Q: What does PBEsol give for the (010) surface of Al2PAs (Cm) (7.9 Å film) (remark: doubtful: it includes the strain energy of another functional's geometry)?
A: The surface energy is 0.87 J/m2.

Task: estimate the LDA result for the (110) face of chalcopyrite copper gallium selenide (5.9 Å film) (remark: doubtful: it includes the strain energy of another functional's geometry).
Answer: surface energy 0.55 J/m2

Task: estimate the MACE-MPA-0 (machine-learned potential) result for the (110) face of ordered Ge$_{0.5}$Si$_{0.5}$O$_2$ (I4$_1$md, no. 109) (6.5 Å film).
Answer: surface energy 0.94 J/m2

Task: estimate the WC result for the (11-20) surface of In3NPSb (P3m1) (4.0 Å film) (remark: doubtful: it includes the strain energy of another functional's geometry).
Answer: surface energy 0.34 J/m2

Task: estimate the MACE-MPA-0 (machine-learned potential) result for the (100) surface of Ga3PAs2 (I-4m2) (4.0 Å film).
Answer: surface energy 0.56 J/m2

Task: estimate the r²SCAN result for the (10-10) surface of MgCd2Zn3O6 (P31m) (15.3 Å film).
Answer: surface energy 0.93 J/m2

Task: estimate the PBE result for the (110) face of CsCl-type ZnTi (4.4 Å film) (remark: doubtful: it includes the strain energy of another functional's geometry).
Answer: surface energy 1.68 J/m2

Q: What does PBE give for the (0001) face of D019 Co$_3$W (P6$_3$/mmc, no. 194) (6.1 Å film) (remark: doubtful: it includes the strain energy of another functional's geometry)?
A: The surface energy is 3.01 J/m2.

Task: estimate the PBEsol result for the (010) face of NbTiSi$_4$ (Amm2, no. 38) (5.3 Å film).
Answer: surface energy 2.18 J/m2

Task: estimate the PBEsol result for the (010) face of IrTiO$_4$ (Cmmm, no. 65) (9.7 Å film).
Answer: surface energy 1.01 J/m2

Q: What does PBE give for the (101) face of tetrataenite (FeNi) (4.1 Å film)?
A: The surface energy is 2.14 J/m2.

Q: What does LDA give for the (100) face of MoSiO$_4$ (Cmmm, no. 65) (12.7 Å film) (remark: doubtful: it includes the strain energy of another functional's geometry)?
A: The surface energy is 1.50 J/m2.

Q: What does PBEsol give for the (110) face of PdFe$_2$Ru (P4/mmm, no. 123) (6.3 Å film) (remark: not the ground state)?
A: The surface energy is 2.20 J/m2.

Task: estimate the WC result for the (111) surface of Pt3Hg (Pm-3m) (9.2 Å film) (remark: doubtful: it includes the strain energy of another functional's geometry).
Answer: surface energy 1.29 J/m2

Q: What does r2SCAN+D4+SOC give for the (010) face of SrBa$_2$Si$_6$ (C2/m, no. 12) (8.0 Å film) (remark: doubtful: it includes the strain energy of another functional's geometry)?
A: The surface energy is 0.58 J/m2.

Task: estimate the PBE+D3(BJ) result for the (11-20) face of wurtzite boron phosphide (7.9 Å film) (remark: doubtful: it includes the strain energy of another functional's geometry).
Answer: surface energy 2.13 J/m2

Q: What does PET-MAD-S 1.6 (machine-learned potential) give for the (110) surface of gamma-TiAl (P4/mmm) (12.0 Å film)?
A: The surface energy is 1.90 J/m2.

Task: estimate the revTPSS result for the (010) face of alpha-HGaO$_2$ (Pnma, no. 62) (7.4 Å film) (remark: doubtful: it includes the strain energy of another functional's geometry).
Answer: surface energy 1.34 J/m2

Task: estimate the PBEsol result for the CeNi2Ge2 (100) surface (I4/mmm, No. 139) (8.2 Å film).
Answer: surface energy 1.59 J/m2

Task: estimate the PBE result for the (001) face of B1 rubidium chloride (9.8 Å film) (remark: doubtful: it includes the strain energy of another functional's geometry).
Answer: surface energy 0.10 J/m2

Q: What does PBE give for the (11-20) face of Ge$_3$Si$_2$C$_3$ (P3m1, no. 156) (8.2 Å film)?
A: The surface energy is 0.71 J/m2.

Task: estimate the PBEsol result for the (100) face of rutile vanadium dioxide (P4$_2$/mnm, no. 136) (9.1 Å film).
Answer: surface energy 0.71 J/m2

Experimentally, ZnTe (F-43m) has a surface energy of 0.56 J/m² ((110) face, fracture energy, fracture experiments).
Task: estimate the BLYP result for the (11-20) surface of wurtzite ZnTe (P63mc) (8.6 Å film) (remark: doubtful: it includes the strain energy of another functional's geometry).
Answer: surface energy 0.11 J/m2

Q: What does PBEsol give for the (11-20) surface of In2PSb (R-3m) (6.0 Å film) (remark: doubtful: it includes the strain energy of another functional's geometry)?
A: The surface energy is 0.62 J/m2.